Computed values

We ran DD-r²SCAN on Sb substituting for Hf (SbHf) in HfZrO4 (space group Pc) (net magnetization 1 μB (q = -2), 0 μB (q = -3), metastable geometry for q = -2) (remark: one charge is never the lowest (negative U); the same atoms are lower as another defect; such values missed their lab check) and found that its vertical emission energy for radiative electron capture at charge state -2 is 0.21 eV and its E_abs for electron photoemission to the conduction band from q = -3 (vertical) is 2.46 eV.

When the H–Mg complex (H_i–Mg_Si) in beta-Si3N4 (net magnetization 1 μB (q = 0), 0 μB (q = -1), metastable geometry for q = -1) is calculated with r2SCAN meta-GGA (remark: such energies were too low in their lab check), the vertical emission energy for radiative electron capture at charge state 0 is 3.88 eV and the vertical photoionisation energy for hole release from charge state 0 is 1.11 eV.

When the H interstitial adjacent to vanadium substituting for Si in 4H-SiC (at the k site of Si, total magnetic moment 0 μ_B for q = +2 and 1 μ_B for q = +1) is calculated with DD-r²SCAN (remark: such values missed their lab check), the vertical emission energy for radiative electron capture at charge state +2 is 2.27 eV, the E_abs for electron photoemission to the conduction band from q = +1 (vertical) is 3.24 eV, the E_em for hole capture at q = +1 (vertical, if radiative) is 0.26 eV and the vertical photoionisation energy for hole release from charge state +2 is 1.23 eV.

We ran HSE06 hybrid DFT on Ag substituting for Ga (AgGa) in zinc-blende GaAs (space group F-43m) (total spin moment of 1 μB in the -1 charge state and 0 μB in the -2 charge state) (remark: such energies were too low in their lab check) and found that its vertical emission energy for radiative electron capture at charge state -1 is 0.66 eV, its E_abs for electron photoemission to the conduction band from q = -2 (vertical) is 0.88 eV, its E_em for hole capture at q = -2 (vertical, if radiative) is 0.47 eV and its vertical photoionisation energy for hole release from charge state -1 is 0.69 eV.